DFT results

Formula & Space group & Case & Functional & Surface energy γ [J m⁻²] \\
\hline
(110)-oriented Ni$_{2}$Pt$_{2}$Zn$_{3}$Ge surface & #123 & non-spin-polarized & r²SCAN & 1.37 \\